DFT results

[r2SCAN meta-GGA] Sn2Ni2VSc (space group Pmn2_1, No. 31): c-axis electron effective mass = 0.91 mₑ, conduction-band effective mass along a = 1.4 mₑ, electron effective mass along the b axis = 2.8 mₑ
[r²SCAN+rVV10] HfRb2S4 (space group Pbca, No. 61): electron effective mass along the b axis = 1.6 mₑ, conduction-band effective mass along a = 3.1 mₑ, c-axis electron effective mass = 14 mₑ
[r²SCAN+U] Fe2P5O15 (space group Pc, No. 7): conduction-band effective mass along a = 4.5 mₑ
[r2SCAN meta-GGA] TiAg2Te3O12 (space group C2/m, No. 12): electron effective mass along an axis tilted 6 degrees from [10−1] = 0.43 mₑ, electron effective mass along the b axis = 0.52 mₑ, electron effective mass at 26° from the normal to the ab plane = 0.55 mₑ
[r2SCAN meta-GGA] U3ThTl2O12 (space group R-3m, No. 166): ab-plane effective electron mass = 16 mₑ, c-axis electron effective mass = 31 mₑ
[r²SCAN+rVV10] C14H6N2O4 (space group P-1, No. 2): electron effective mass along an axis tilted 4 degrees from [110] = 0.95 mₑ, electron effective mass along an axis tilted 7 degrees from [1−10] = 1.5 mₑ, electron effective mass at 2° from the normal to the ab plane = 15 mₑ
[r2SCAN meta-GGA] K(F2)2(HF2) (space group C2/m): conduction-band effective mass along a = 2.1 mₑ, electron effective mass along the b axis = 8.9 mₑ, effective mass of electrons along the ab-plane normal = 33 mₑ
[r²SCAN+rVV10] PuLiRb2Br6 (space group P2_1/c, No. 14): electron effective mass along the b axis = 22 mₑ, electron effective mass m* along a direction tilted 21° from the reciprocal axis a* = 30 mₑ
[r²SCAN+rVV10] C9H10N2 (space group P21): electron effective mass at 19° from the normal to the ab plane = 1.0 mₑ, electron effective mass along the b axis = 1.7 mₑ, electron effective mass me* at 19° from a = 2.2 mₑ
[r2SCAN meta-GGA] TaBiPb2O6 (space group R-3, No. 148): ab-plane effective electron mass = 1.1 mₑ, c-axis electron effective mass = 0.42 mₑ
[r²SCAN+rVV10] AcHAt2 (space group R3m): ab-plane effective electron mass = 0.46 mₑ, c-axis electron effective mass = 0.83 mₑ
[r²SCAN+rVV10] Ti2N2BrCl (space group Pmm2, No. 25): conduction-band effective mass along a = 0.24 mₑ, electron effective mass along the b axis = 0.41 mₑ
[r²SCAN+rVV10] NaRb2AsCl6 (space group I4/m, No. 87): ab-plane effective electron mass = 0.83 mₑ, c-axis electron effective mass = 0.63 mₑ
[r²SCAN+U] Sn2MnZnO6 (space group R3, No. 146): ab-plane effective electron mass = 0.25 mₑ, c-axis electron effective mass = 0.27 mₑ
[r²SCAN+rVV10] TlNaSe (space group Pnma, No. 62): c-axis electron effective mass = 0.32 mₑ, conduction-band effective mass along a = 0.46 mₑ, electron effective mass along the b axis = 0.60 mₑ
[r2SCAN meta-GGA] AlTaO4 (space group Pnc2): c-axis electron effective mass = 3.0 mₑ, conduction-band effective mass along a = 4.5 mₑ, electron effective mass along the b axis = 6.8 mₑ
[r²SCAN+U] Cr3AlLi4O8 (space group P2/m, No. 10): electron effective mass along the b axis = 4.2 mₑ, electron effective mass me* at 4° from a = 5.4 mₑ, electron effective mass at 4° from the normal to the ab plane = 22 mₑ
[r²SCAN+rVV10] TmI3 (thulium triiodide) (space group C2/m, No. 12): electron effective mass along the b axis = 0.56 mₑ, electron effective mass along an axis tilted 10 degrees from [101] = 0.70 mₑ, electron effective mass along an axis tilted 10 degrees from [10−1] = 1.5 mₑ
[r2SCAN meta-GGA] Na2ThPuN4 (space group P2/m): electron effective mass along the b axis = 0.51 mₑ, electron effective mass me* at 9° from a = 28 mₑ
[r2SCAN meta-GGA] Pb3Mg3TeO14P2 (space group P321, No. 150): ab-plane effective electron mass = 0.56 mₑ, c-axis electron effective mass = 0.51 mₑ
[r2SCAN meta-GGA] RuGdSr2O6 (space group I4/m, No. 87): ab-plane effective electron mass = 0.46 mₑ
[r2SCAN meta-GGA] Cs2LiCuH4 (space group Fddd): conduction-band effective mass along a = 0.40 mₑ, electron effective mass along the b axis = 0.44 mₑ, c-axis electron effective mass = 0.50 mₑ
[r2SCAN meta-GGA] PtYF7 (space group P2_1/c, No. 14): effective electron mass at 12° to the c direction = 3.3 mₑ, electron effective mass m* along a direction tilted 12° from the reciprocal axis a* = 11 mₑ, electron effective mass along the b axis = 16 mₑ
[r²SCAN+rVV10] PuLi2Cs2Te4 (space group C2/m, No. 12): electron effective mass me* at 6° from a = 3.1 mₑ, electron effective mass along the b axis = 12 mₑ, electron effective mass at 6° from the normal to the ab plane = 19 mₑ